[the RPA on the volume (on r2SCAN's orbitals)] Th4CSe3 in #65: volume in the random-phase approximation = 24.49 A^3/atom